Computed values

RPBE//r2SCAN+rVV10 predicts that the reaction Zn* + 2 F* + Si(CH3)3(OCH3)(g) → ZnF(OCH3)(g) + SiF(CH3)3(g) at the added Zn atom (originally bonded to 5 F) on ZnF2(110) with one added ZnF2 unit (surface area of 1.65 nm² per cell) (remark: r2SCAN+rVV10 missed its lab check on which materials etch) has an overall reaction energy per atom removed of 0.49 eV. harmonic transition-state theory on RPBE//rev-vdW-DF2 gives the bond-breaking step CH3C(CH)CH2* → CH3CCH2* + CH* on η2-CuAl(001) (b < c < a) terminated in Al/Cu a log10 of the forward rate constant in s⁻¹ (200 °C) of -13.6, a log10 of the forward rate constant in s⁻¹ (300 °C) of -9.0, a log10 of the forward rate constant in s⁻¹ (400 °C) of -5.8 and a log10 of the backward rate constant in s⁻¹ (300 °C, per site at unit coverages) of -1.8.